Formula & Space group & Case & Method & Remark & Equilibrium activation energy of diffusion as an interstitial, from its most stable site (Hf-rich) [eV] & Equilibrium activation energy of diffusion as an interstitial, from its most stable site (B-rich) [eV] \\
\hline
HfB2 (hafnium diboride) & #191 & Zn in solid solution, rich limits set by the pure elements or spontaneous vacancies, ignoring other compounds & RPBE on r2SCAN geometries & not checked against measurements; may not be converged with the cell's size; this route is in doubt & 10.07 & 10.32 \\